Relaxed structures from a DFT study of Co(iPr-dad)2 adsorbed on Si-terminated CoSi2(111) precovered with 16.1 Si per nm²

They can include metastable forms and reference structures, such as a clean host or a free molecule. Learned potentials proposed many of the starting structures, and made any amorphous part.

A slab (C16Co49H32N4Si120, net moment 0.5 μB), relaxed in rev-vdW-DF2 with the first 72 atoms held:
221
Lattice="13.1029 0 0 -6.5515 11.3475 0 0 0 35" pbc="T T F"
Si 4.368 0 6
Si 10.919 0 6
Si 1.092 1.891 6
Si 7.643 1.891 6
Si -2.184 3.783 6
Si 4.368 3.783 6
Si 1.092 5.674 6
Si 7.643 5.674 6
Si -2.184 7.565 6
Si 4.368 7.565 6
Si -5.46 9.456 6
Si 1.092 9.456 6
Co 2.184 0 6.772
Co 8.735 0 6.772
Co -1.092 1.891 6.772
Co 5.46 1.891 6.772
Co 2.184 3.783 6.772
Co 8.735 3.783 6.772
Co -1.092 5.674 6.772
Co 5.459 5.674 6.772
Co -4.368 7.565 6.772
Co 2.184 7.565 6.772
Co -1.092 9.456 6.772
Co 5.459 9.456 6.772
Si 0 0 7.544
Si 6.551 0 7.544
Si 3.276 1.891 7.544
Si 9.827 1.891 7.544
Si 0 3.783 7.544
Si 6.551 3.783 7.544
Si -3.276 5.674 7.544
Si 3.276 5.674 7.544
Si 0 7.565 7.544
Si 6.551 7.565 7.544
Si -3.276 9.456 7.544
Si 3.276 9.456 7.544
Si 2.184 0 9.088
Si 8.735 0 9.088
Si -1.092 1.891 9.088
Si 5.46 1.891 9.088
Si 2.184 3.783 9.088
Si 8.735 3.783 9.088
Si -1.092 5.674 9.088
Si 5.459 5.674 9.088
Si -4.368 7.565 9.088
Si 2.184 7.565 9.088
Si -1.092 9.456 9.088
Si 5.459 9.456 9.088
Co 0 0 9.861
Co 6.551 0 9.861
Co 3.276 1.891 9.861
Co 9.827 1.891 9.861
Co 0 3.783 9.861
Co 6.551 3.783 9.861
Co -3.276 5.674 9.861
Co 3.276 5.674 9.861
Co 0 7.565 9.861
Co 6.551 7.565 9.861
Co -3.276 9.456 9.861
Co 3.276 9.456 9.861
Si 4.368 0 10.633
Si 10.919 0 10.633
Si 1.092 1.891 10.633
Si 7.643 1.891 10.633
Si -2.184 3.783 10.633
Si 4.368 3.783 10.633
Si 1.092 5.674 10.633
Si 7.643 5.674 10.633
Si -2.184 7.565 10.633
Si 4.368 7.565 10.633
Si -5.46 9.456 10.633
Si 1.092 9.456 10.633
Si 0 -0.001 12.178
Si 3.273 1.889 12.178
Si 9.828 1.888 12.178
Si 0.001 3.784 12.178
Si 6.553 3.776 12.178
Si 3.276 5.675 12.178
Si 9.826 5.671 12.178
Si 0.001 7.566 12.177
Si 6.551 7.563 12.177
Si -3.283 9.455 12.178
Si 3.276 9.456 12.177
Si -0.001 11.345 12.176
Co 1.091 1.892 12.948
Co -2.184 3.781 12.945
Co 4.365 3.782 12.941
Co 7.643 5.671 12.946
Co -2.184 7.562 12.941
Co 4.368 7.567 12.949
Co 1.094 9.457 12.949
Co -2.186 11.346 12.945
Co 7.645 1.886 12.955
Co 1.094 5.675 12.95
Co 7.637 9.455 12.956
Co 4.37 11.345 12.95
Si 2.182 -0.001 13.715
Si 8.736 0.001 13.721
Si -1.09 1.895 13.712
Si 5.457 1.89 13.709
Si 2.184 3.782 13.716
Si 8.736 3.78 13.717
Si -1.092 5.673 13.711
Si 5.462 5.668 13.708
Si 2.183 7.563 13.719
Si 8.735 7.563 13.71
Si -1.098 9.455 13.705
Si 5.461 9.456 13.73
Si 10.932 0.015 15.239
Si 1.09 1.888 15.249
Si 4.362 3.777 15.24
Si 10.916 3.778 15.245
Si 7.641 5.666 15.246
Si 4.377 7.537 15.238
Si -2.187 7.556 15.239
Si 1.066 9.451 15.237
Si -2.189 11.343 15.245
Si 7.642 1.883 15.256
Si 1.09 5.668 15.25
Si 7.634 9.451 15.258
Co 5.451 1.892 16.048
Co 8.738 7.558 16.047
Co -1.093 1.893 16.06
Co 2.185 3.781 16.061
Co 8.734 3.776 16.06
Co -1.094 5.669 16.052
Co 5.455 5.66 16.055
Co 2.183 7.562 16.076
Co -1.102 9.445 16.052
Co 5.447 9.449 16.101
Co -4.371 11.344 16.056
Co 2.192 11.337 16.082
Si 3.269 9.449 16.578
Si 0.001 0.005 16.783
Si 3.272 1.889 16.775
Si 9.83 1.895 16.784
Si 0.003 3.783 16.776
Si 6.552 3.775 16.775
Si 3.276 5.669 16.783
Si 9.826 5.668 16.773
Si 6.557 7.55 16.77
Si -0.006 7.559 16.774
Si -3.282 9.454 16.77
Si -0.009 11.345 16.754
Si 5.437 1.907 18.368
Si 12.005 1.891 18.381
Si 2.184 3.767 18.385
Si 8.724 3.779 18.383
Si -1.11 5.645 18.371
Si 5.451 5.641 18.375
Si -4.343 7.551 18.367
Si 2.179 7.553 18.397
Si -1.116 9.426 18.371
Si 5.468 9.436 18.428
Si -4.354 11.338 18.378
Si 2.194 11.343 18.409
Si 6.527 0 19.316
Si 0.016 0.009 19.39
Si 3.271 1.88 19.436
Si 9.824 1.898 19.42
Si 0.002 3.776 19.412
Si 6.546 3.769 19.434
Si 3.277 5.649 19.431
Si 9.823 5.66 19.428
Si -0.03 7.525 19.4
Si 6.584 7.514 19.365
Si -3.287 9.441 19.434
Si 3.273 9.452 19.405
H 5.64 8.885 21.241
H 0.876 9.267 21.332
H 3.175 8.097 21.426
C 3.116 9.209 21.423
C 1.775 9.649 21.829
H -0.97 10.424 21.794
H 6.96 1.346 21.853
H 11.742 1.364 21.948
H -1.849 3.813 21.997
H 6.618 10.94 22.241
H 0.519 2.847 22.331
C 5.385 9.156 22.29
N 4.09 9.846 22.254
H 9.843 2.863 22.522
H 4.494 7.184 22.731
H 7.466 9.46 22.732
C 10.873 3.145 22.786
C 6.519 10.015 22.824
N 1.74 10.491 22.817
C 6.984 1.213 22.945
C 11.769 1.908 22.908
C -0.783 10.327 22.876
H 6.248 7.285 22.968
C 5.305 7.841 23.081
H -0.734 9.255 23.126
C 0.116 2.305 23.2
H 7.869 1.732 23.341
C 0.473 11.074 23.312
H 0.75 1.426 23.383
H 6.082 1.681 23.368
H -1.653 10.758 23.392
Co 3.433 10.993 23.505
H 10.854 3.704 23.736
N 11.212 0.977 23.911
H 6.359 10.273 23.881
H 0.187 2.977 24.07
H 5.15 8.054 24.151
H 0.554 11.011 24.408
H 2.9 8.32 24.724
H 1.221 8.906 24.778
C 11.327 1.27 25.211
C 2.105 8.683 25.389
N 3.208 10.942 25.363
H -1.164 2.095 25.577
C 10.569 0.432 26.03
H 1.836 7.873 26.083
C 2.567 9.894 26.195
H 0.603 10.833 26.395
H 3.347 9.537 26.895
C 1.425 10.48 27.034
H 10.656 0.397 27.119
H 1.769 11.327 27.642
H 1.024 9.71 27.71

A slab (C16Co49H32N4Si120, net moment 0.6 μB), relaxed in rev-vdW-DF2 with the first 72 atoms held:
221
Lattice="13.1029 0 0 -6.5515 11.3475 0 0 0 35" pbc="T T F"
Si 4.368 0 6
Si 10.919 0 6
Si 1.092 1.891 6
Si 7.643 1.891 6
Si -2.184 3.783 6
Si 4.368 3.783 6
Si 1.092 5.674 6
Si 7.643 5.674 6
Si -2.184 7.565 6
Si 4.368 7.565 6
Si -5.46 9.456 6
Si 1.092 9.456 6
Co 2.184 0 6.772
Co 8.735 0 6.772
Co -1.092 1.891 6.772
Co 5.46 1.891 6.772
Co 2.184 3.783 6.772
Co 8.735 3.783 6.772
Co -1.092 5.674 6.772
Co 5.459 5.674 6.772
Co -4.368 7.565 6.772
Co 2.184 7.565 6.772
Co -1.092 9.456 6.772
Co 5.459 9.456 6.772
Si 0 0 7.544
Si 6.551 0 7.544
Si 3.276 1.891 7.544
Si 9.827 1.891 7.544
Si 0 3.783 7.544
Si 6.551 3.783 7.544
Si -3.276 5.674 7.544
Si 3.276 5.674 7.544
Si 0 7.565 7.544
Si 6.551 7.565 7.544
Si -3.276 9.456 7.544
Si 3.276 9.456 7.544
Si 2.184 0 9.088
Si 8.735 0 9.088
Si -1.092 1.891 9.088
Si 5.46 1.891 9.088
Si 2.184 3.783 9.088
Si 8.735 3.783 9.088
Si -1.092 5.674 9.088
Si 5.459 5.674 9.088
Si -4.368 7.565 9.088
Si 2.184 7.565 9.088
Si -1.092 9.456 9.088
Si 5.459 9.456 9.088
Co 0 0 9.861
Co 6.551 0 9.861
Co 3.276 1.891 9.861
Co 9.827 1.891 9.861
Co 0 3.783 9.861
Co 6.551 3.783 9.861
Co -3.276 5.674 9.861
Co 3.276 5.674 9.861
Co 0 7.565 9.861
Co 6.551 7.565 9.861
Co -3.276 9.456 9.861
Co 3.276 9.456 9.861
Si 4.368 0 10.633
Si 10.919 0 10.633
Si 1.092 1.891 10.633
Si 7.643 1.891 10.633
Si -2.184 3.783 10.633
Si 4.368 3.783 10.633
Si 1.092 5.674 10.633
Si 7.643 5.674 10.633
Si -2.184 7.565 10.633
Si 4.368 7.565 10.633
Si -5.46 9.456 10.633
Si 1.092 9.456 10.633
Si -0.001 0.001 12.178
Si 3.271 1.889 12.177
Si 9.83 1.889 12.177
Si -0.001 3.777 12.178
Si 6.55 3.781 12.177
Si 3.276 5.675 12.177
Si 9.831 5.664 12.179
Si -0.002 7.564 12.178
Si 6.552 7.563 12.178
Si -3.276 9.453 12.178
Si 3.276 9.459 12.178
Si -0.006 11.346 12.177
Co 7.645 1.891 12.939
Co 4.365 3.782 12.945
Co 1.09 5.671 12.941
Co 7.644 5.67 12.945
Co -2.184 7.561 12.944
Co 4.368 7.566 12.948
Co -5.459 9.457 12.943
Co 1.09 9.456 12.945
Co 10.923 0.003 12.952
Co 1.088 1.889 12.956
Co 10.923 3.773 12.961
Co -2.189 11.345 12.952
Si 2.185 -0.001 13.723
Si 8.73 0 13.706
Si -1.092 1.891 13.741
Si 5.46 1.891 13.703
Si 2.184 3.786 13.71
Si 8.736 3.779 13.715
Si -1.092 5.671 13.715
Si 5.46 5.673 13.712
Si -4.366 7.559 13.707
Si 2.182 7.564 13.707
Si -1.094 9.454 13.715
Si 5.459 9.454 13.715
Si 1.099 1.907 15.246
Si 7.645 1.888 15.237
Si 4.364 3.779 15.245
Si 1.084 5.668 15.24
Si 7.643 5.665 15.245
Si -2.188 7.557 15.245
Si 4.362 7.56 15.248
Si 7.653 9.43 15.231
Si 1.083 9.45 15.244
Si 4.342 11.344 15.242
Si 10.923 3.768 15.265
Si -2.19 11.344 15.252
Co 5.468 1.889 16.036
Co 2.174 7.555 16.044
Co 12.015 1.874 16.123
Co 2.179 3.788 16.058
Co 8.735 3.773 16.057
Co -1.093 5.669 16.056
Co 5.457 5.671 16.053
Co 8.732 7.559 16.054
Co -1.101 9.449 16.059
Co 5.462 9.452 16.069
Co -4.376 11.337 16.085
Co 2.174 11.345 16.052
Si 6.553 11.332 16.582
Si 3.285 1.895 16.756
Si 9.817 1.885 16.792
Si 0.001 3.788 16.793
Si 6.551 3.783 16.769
Si 3.276 5.676 16.772
Si 9.826 5.669 16.77
Si -0.005 7.564 16.774
Si 6.551 7.556 16.774
Si -3.277 9.447 16.784
Si 3.265 9.45 16.754
Si -0.008 11.342 16.767
Si 8.703 0.002 18.37
Si 5.492 1.89 18.353
Si 2.173 3.799 18.38
Si 8.715 3.784 18.38
Si -1.102 5.688 18.378
Si 5.439 5.659 18.375
Si 2.155 7.535 18.364
Si 8.724 7.56 18.371
Si 5.457 9.446 18.384
Si -1.096 9.451 18.382
Si -4.373 11.332 18.413
Si 11.991 1.899 18.461
Si 3.313 1.906 19.321
Si 3.236 9.439 19.334
Si 9.778 1.889 19.42
Si -0.009 3.819 19.424
Si 6.537 3.781 19.423
Si 3.265 5.678 19.436
Si 9.814 5.676 19.391
Si 6.546 7.534 19.411
Si -0.011 7.566 19.435
Si -3.274 9.428 19.428
Si -0.02 11.346 19.429
Si 6.539 11.341 19.413
H 1.592 1.876 21.119
H 5.216 9.334 21.319
H -5.562 10.411 21.446
C 6.637 11.057 21.441
H 10.942 3.273 21.816
C 5.443 10.291 21.804
H 8.794 0.3 21.941
H 8.696 4.34 21.936
H -3.752 11.232 22.025
H -2.232 5.688 22.132
C 1.436 1.612 22.192
H 3.239 9.375 22.182
N 0.186 0.859 22.282
H 3.565 1.393 22.538
H 8.635 2.664 22.532
C 2.651 0.787 22.637
H 0.519 3.532 22.589
C 9.037 3.665 22.736
N 4.666 10.801 22.711
H 2.282 3.49 22.836
C 10.567 3.651 22.785
C 2.245 11.133 22.914
C 1.349 2.92 22.965
C -1.975 5.061 22.999
C 3.383 10.121 22.988
H 1.279 10.621 23.031
H -0.882 5.051 23.104
Co 11.924 1.088 23.464
H 2.546 0.483 23.689
H 8.902 0.54 23.709
H 8.619 4.025 23.689
N 11.058 2.697 23.798
H -2.408 5.535 23.894
H 1.193 2.738 24.041
C 3.406 9.393 24.326
H 4.252 8.692 24.39
H 2.476 8.818 24.442
C 10.896 2.985 25.098
H 3.47 10.112 25.154
N 11.792 0.894 25.3
H 1.325 0.41 25.407
H 10.464 3.927 25.439
H 5.878 10.282 25.353
C 11.332 1.971 25.952
C 5.888 11.144 26.038
C 0.798 0.152 26.334
H -5.239 10.648 26.805
H 0.854 1.013 27.017
H 11.323 2.04 27.04
H 4.077 10.606 27.15
C 5.151 10.758 27.324
H 5.573 9.823 27.718
H 11.82 0.177 28.103

A slab (C16Co49H32N4Si120), relaxed in rev-vdW-DF2 with the first 72 atoms held:
221
Lattice="13.1029 0 0 -6.5515 11.3475 0 0 0 35" pbc="T T F"
Si 4.368 0 6
Si 10.919 0 6
Si 1.092 1.891 6
Si 7.643 1.891 6
Si -2.184 3.783 6
Si 4.368 3.783 6
Si 1.092 5.674 6
Si 7.643 5.674 6
Si -2.184 7.565 6
Si 4.368 7.565 6
Si -5.46 9.456 6
Si 1.092 9.456 6
Co 2.184 0 6.772
Co 8.735 0 6.772
Co -1.092 1.891 6.772
Co 5.46 1.891 6.772
Co 2.184 3.783 6.772
Co 8.735 3.783 6.772
Co -1.092 5.674 6.772
Co 5.459 5.674 6.772
Co -4.368 7.565 6.772
Co 2.184 7.565 6.772
Co -1.092 9.456 6.772
Co 5.459 9.456 6.772
Si 0 0 7.544
Si 6.551 0 7.544
Si 3.276 1.891 7.544
Si 9.827 1.891 7.544
Si 0 3.783 7.544
Si 6.551 3.783 7.544
Si -3.276 5.674 7.544
Si 3.276 5.674 7.544
Si 0 7.565 7.544
Si 6.551 7.565 7.544
Si -3.276 9.456 7.544
Si 3.276 9.456 7.544
Si 2.184 0 9.088
Si 8.735 0 9.088
Si -1.092 1.891 9.088
Si 5.46 1.891 9.088
Si 2.184 3.783 9.088
Si 8.735 3.783 9.088
Si -1.092 5.674 9.088
Si 5.459 5.674 9.088
Si -4.368 7.565 9.088
Si 2.184 7.565 9.088
Si -1.092 9.456 9.088
Si 5.459 9.456 9.088
Co 0 0 9.861
Co 6.551 0 9.861
Co 3.276 1.891 9.861
Co 9.827 1.891 9.861
Co 0 3.783 9.861
Co 6.551 3.783 9.861
Co -3.276 5.674 9.861
Co 3.276 5.674 9.861
Co 0 7.565 9.861
Co 6.551 7.565 9.861
Co -3.276 9.456 9.861
Co 3.276 9.456 9.861
Si 4.368 0 10.633
Si 10.919 0 10.633
Si 1.092 1.891 10.633
Si 7.643 1.891 10.633
Si -2.184 3.783 10.633
Si 4.368 3.783 10.633
Si 1.092 5.674 10.633
Si 7.643 5.674 10.633
Si -2.184 7.565 10.633
Si 4.368 7.565 10.633
Si -5.46 9.456 10.633
Si 1.092 9.456 10.633
Si 0 0 12.178
Si 6.553 -0.001 12.177
Si 3.275 1.891 12.178
Si 9.827 1.891 12.178
Si 0.001 3.784 12.178
Si 6.553 3.78 12.179
Si -3.276 5.672 12.178
Si 3.274 5.674 12.176
Si 0.002 7.564 12.178
Si 6.55 7.564 12.178
Si -3.277 9.456 12.179
Si 3.275 9.455 12.178
Co 4.368 0.001 12.944
Co 10.919 0 12.945
Co 1.092 1.892 12.947
Co -2.184 3.783 12.947
Co 4.367 3.782 12.943
Co 7.645 5.672 12.946
Co -2.183 7.563 12.943
Co 4.367 7.565 12.95
Co -5.461 9.456 12.949
Co 1.093 9.456 12.95
Co 7.645 1.889 12.951
Co 1.093 5.675 12.954
Si 2.184 0.001 13.713
Si 8.737 -0.001 13.72
Si -1.092 1.892 13.711
Si 5.46 1.892 13.712
Si 2.185 3.783 13.716
Si 8.736 3.782 13.718
Si -1.091 5.674 13.717
Si 5.461 5.673 13.708
Si -4.366 7.565 13.712
Si 2.184 7.566 13.722
Si -1.092 9.456 13.709
Si 5.458 9.457 13.715
Si 4.368 0.001 15.244
Si 10.919 0.001 15.244
Si 1.091 1.89 15.248
Si -2.184 3.782 15.248
Si 4.364 3.78 15.242
Si 7.647 5.671 15.245
Si -2.183 7.56 15.242
Si 4.366 7.562 15.249
Si 1.087 9.456 15.25
Si 7.64 9.455 15.249
Si 7.646 1.885 15.253
Si 1.091 5.676 15.255
Co 12.009 1.891 16.049
Co 5.462 5.667 16.046
Co -1.099 9.453 16.047
Co 2.186 0 16.053
Co 5.458 1.895 16.052
Co 2.184 3.781 16.061
Co 8.736 3.781 16.061
Co -1.093 5.674 16.061
Co -4.362 7.564 16.052
Co 2.185 7.571 16.073
Co 5.452 9.456 16.06
Co 2.19 11.34 16.068
Si 0.002 0.001 16.77
Si 6.55 0 16.765
Si 3.276 1.891 16.776
Si 9.828 1.892 16.781
Si -0.001 3.782 16.776
Si 6.556 3.78 16.773
Si -3.275 5.673 16.781
Si 3.279 5.675 16.756
Si -0.001 7.568 16.778
Si 6.554 7.564 16.753
Si -3.279 9.458 16.771
Si 3.278 9.458 16.778
Si 5.447 1.901 18.373
Si 12 1.881 18.367
Si 2.178 3.768 18.386
Si 8.731 3.778 18.385
Si 5.462 5.647 18.363
Si -1.099 5.667 18.385
Si -4.351 7.56 18.374
Si 2.182 7.581 18.397
Si -1.117 9.443 18.364
Si 5.437 9.455 18.38
Si -4.362 11.34 18.375
Si 2.195 11.333 18.394
Si 6.552 7.544 19.341
Si -0.019 11.338 19.346
Si 0 -0.001 19.386
Si 3.272 1.881 19.43
Si 9.829 1.888 19.421
Si -0.014 3.76 19.399
Si 6.549 3.773 19.434
Si 3.286 5.672 19.376
Si 9.823 5.667 19.432
Si -0.017 7.573 19.407
Si -3.283 9.451 19.435
Si 3.274 9.455 19.489
H 6.132 9.1 21.378
H 1.025 5.603 21.49
H 7.053 1.382 21.885
H 1.102 10.313 21.866
H 5.57 6.455 22.076
H -1.239 10.876 22.314
H 8.733 1.148 22.427
H 3.178 5.485 22.436
C 0.729 5.687 22.545
C 4.738 7.053 22.459
H 7.468 7.355 22.529
C 6.09 9.066 22.491
H -0.363 5.565 22.588
C 3.412 6.541 22.571
H 0.492 7.812 22.625
H -4.865 8.945 22.612
H 5.087 10.993 22.641
H -6.245 11.073 22.558
C 7.68 0.958 22.685
N 4.856 8.319 22.806
C 0.861 10.804 22.826
N 2.503 7.449 22.898
C 7.368 8.363 22.955
C 6.014 10.507 22.981
H 1.18 4.851 23.104
C 1.1 7.045 23.133
C -0.611 10.523 23.146
H -0.798 9.448 23.283
Co 3.237 9.096 23.417
H 7.444 1.489 23.62
N 1.775 10.208 23.817
H 7.412 8.288 24.053
H 6.061 10.577 24.077
H -0.929 11.051 24.059
C 0.791 7.08 24.634
H -0.277 6.867 24.794
H 1.025 8.055 25.075
H 5.623 8.662 25.138
N 3.752 9.536 25.144
C 1.723 10.608 25.081
H 1.376 6.306 25.156
H 3.964 6.876 25.538
H 0.936 11.264 25.462
C 4.832 8.841 25.876
C 2.8 10.152 25.859
C 4.344 7.478 26.375
H 5.693 10.692 26.647
H 5.17 6.93 26.853
H 2.856 10.265 26.942
C 5.428 9.687 27.004
H 3.535 7.599 27.111
H 6.342 9.2 27.374
H 4.743 9.789 27.857

A slab (C16Co49H32N4Si120, net moment 0.7 μB), relaxed in rev-vdW-DF2 with the first 72 atoms held:
221
Lattice="13.1029 0 0 -6.5515 11.3475 0 0 0 35" pbc="T T F"
Si 4.368 0 6
Si 10.919 0 6
Si 1.092 1.891 6
Si 7.643 1.891 6
Si -2.184 3.783 6
Si 4.368 3.783 6
Si 1.092 5.674 6
Si 7.643 5.674 6
Si -2.184 7.565 6
Si 4.368 7.565 6
Si -5.46 9.456 6
Si 1.092 9.456 6
Co 2.184 0 6.772
Co 8.735 0 6.772
Co -1.092 1.891 6.772
Co 5.46 1.891 6.772
Co 2.184 3.783 6.772
Co 8.735 3.783 6.772
Co -1.092 5.674 6.772
Co 5.459 5.674 6.772
Co -4.368 7.565 6.772
Co 2.184 7.565 6.772
Co -1.092 9.456 6.772
Co 5.459 9.456 6.772
Si 0 0 7.544
Si 6.551 0 7.544
Si 3.276 1.891 7.544
Si 9.827 1.891 7.544
Si 0 3.783 7.544
Si 6.551 3.783 7.544
Si -3.276 5.674 7.544
Si 3.276 5.674 7.544
Si 0 7.565 7.544
Si 6.551 7.565 7.544
Si -3.276 9.456 7.544
Si 3.276 9.456 7.544
Si 2.184 0 9.088
Si 8.735 0 9.088
Si -1.092 1.891 9.088
Si 5.46 1.891 9.088
Si 2.184 3.783 9.088
Si 8.735 3.783 9.088
Si -1.092 5.674 9.088
Si 5.459 5.674 9.088
Si -4.368 7.565 9.088
Si 2.184 7.565 9.088
Si -1.092 9.456 9.088
Si 5.459 9.456 9.088
Co 0 0 9.861
Co 6.551 0 9.861
Co 3.276 1.891 9.861
Co 9.827 1.891 9.861
Co 0 3.783 9.861
Co 6.551 3.783 9.861
Co -3.276 5.674 9.861
Co 3.276 5.674 9.861
Co 0 7.565 9.861
Co 6.551 7.565 9.861
Co -3.276 9.456 9.861
Co 3.276 9.456 9.861
Si 4.368 0 10.633
Si 10.919 0 10.633
Si 1.092 1.891 10.633
Si 7.643 1.891 10.633
Si -2.184 3.783 10.633
Si 4.368 3.783 10.633
Si 1.092 5.674 10.633
Si 7.643 5.674 10.633
Si -2.184 7.565 10.633
Si 4.368 7.565 10.633
Si -5.46 9.456 10.633
Si 1.092 9.456 10.633
Si 6.551 0 12.178
Si 3.272 1.889 12.177
Si 9.825 1.89 12.177
Si -0.002 3.779 12.177
Si 6.552 3.778 12.176
Si 3.275 5.671 12.178
Si 9.827 5.671 12.177
Si 0.001 7.568 12.178
Si 6.553 7.557 12.178
Si -3.276 9.453 12.178
Si 3.275 9.456 12.177
Si 6.548 11.344 12.179
Co 10.915 0 12.949
Co 4.368 3.78 12.944
Co 10.918 3.78 12.948
Co 1.09 5.671 12.943
Co -2.184 7.563 12.945
Co 4.367 7.564 12.943
Co 7.643 9.454 12.941
Co -2.186 11.345 12.944
Co 1.089 1.888 12.95
Co 7.646 1.889 12.952
Co 7.645 5.667 12.956
Co 1.093 9.46 12.956
Si -1.09 1.89 13.719
Si 5.454 1.889 13.707
Si 2.184 3.781 13.71
Si 8.735 3.782 13.724
Si -1.09 5.677 13.71
Si 5.458 5.671 13.712
Si 2.183 7.563 13.709
Si 8.735 7.563 13.712
Si -1.093 9.456 13.714
Si 5.462 9.45 13.707
Si -4.369 11.344 13.716
Si 2.182 11.345 13.729
Si 1.088 1.883 15.25
Si 7.614 1.885 15.242
Si -2.171 3.796 15.235
Si 4.366 3.776 15.244
Si 1.088 5.665 15.242
Si -2.187 7.561 15.245
Si 4.365 7.559 15.243
Si 7.643 9.448 15.24
Si -2.193 11.338 15.244
Si 4.375 11.318 15.238
Si 7.643 5.662 15.257
Si 1.091 9.454 15.258
Co 2.184 3.777 16.049
Co 2.179 7.553 16.046
Co 8.736 0.004 16.099
Co 5.447 1.88 16.053
Co 12.007 1.883 16.078
Co 8.743 3.769 16.088
Co -1.093 5.672 16.062
Co 5.456 5.671 16.053
Co 8.733 7.561 16.052
Co 5.464 9.447 16.054
Co -1.096 9.451 16.055
Co -4.376 11.338 16.061
Si 9.833 1.888 16.572
Si 3.266 1.883 16.773
Si 0.004 3.782 16.771
Si 6.542 3.777 16.768
Si -3.276 5.678 16.773
Si 3.275 5.668 16.767
Si -0.001 7.565 16.772
Si 6.552 7.557 16.772
Si 3.278 9.441 16.77
Si -3.278 9.452 16.777
Si -0.012 11.343 16.782
Si 6.55 11.339 16.782
Si 5.429 1.864 18.372
Si 12.001 1.871 18.397
Si 2.207 3.767 18.366
Si 8.731 3.771 18.417
Si -1.095 5.668 18.381
Si 5.437 5.682 18.375
Si 2.16 7.518 18.365
Si 8.714 7.573 18.371
Si -1.114 9.43 18.378
Si 5.468 9.434 18.372
Si -4.376 11.328 18.385
Si 2.161 11.317 18.427
Si 6.517 3.77 19.343
Si 3.256 1.869 19.427
Si 9.809 1.873 19.404
Si 0.034 3.773 19.376
Si 3.264 5.656 19.435
Si 9.806 5.693 19.386
Si -0.007 7.556 19.427
Si 6.545 7.552 19.434
Si -3.289 9.44 19.434
Si 3.273 9.389 19.355
Si -0.049 11.321 19.412
Si 6.549 11.319 19.429
H -1.822 3.81 21.211
H 2.147 11.048 21.239
H 11.089 1.289 21.385
C 10.159 1.901 21.423
H -1.357 5.718 21.713
C 10.492 3.289 21.765
H 6.046 2.41 21.97
H 7.244 4.779 22.027
H 4.478 10.671 22.105
H 4.478 3.235 22.151
H 5.629 5.508 22.167
N 9.183 1.402 22.34
C 2.374 11.307 22.295
H 9.398 5.833 22.481
H 3.355 9.401 22.61
C 5.33 2.813 22.704
C 6.466 5.086 22.743
C 3.588 10.47 22.721
H 6.818 0.172 22.783
N 9.854 3.831 22.759
C -1.58 5.72 22.79
H 0.924 9.883 23.035
C -3 5.253 23.111
H -1.457 6.757 23.133
C 1.146 10.957 23.128
H 4.966 1.982 23.327
H -0.832 5.093 23.303
H 6.876 5.876 23.389
Co 8.685 2.561 23.64
C 5.992 3.89 23.566
H 3.84 10.664 23.774
H 11.357 1.352 24.174
H 1.315 11.188 24.193
N 7.109 3.312 24.329
H 5.247 4.247 24.303
C 9.768 5.512 24.577
H -1.445 3.02 24.71
H 8.759 5.166 24.827
H -3.271 6.591 24.777
C 11.524 1.987 25.055
H -2.621 4.999 25.24
N 9.087 2.31 25.439
H -0.649 1.662 25.544
C 6.959 3.138 25.645
H 3.436 11.092 25.778
C 10.364 1.873 26.038
H 6.036 3.415 26.16
C 8.086 2.604 26.277
C 10.23 0.448 26.587
H 10.568 2.553 26.889
H 11.174 0.129 27.052
H 9.434 0.383 27.342
H 8.178 2.47 27.358
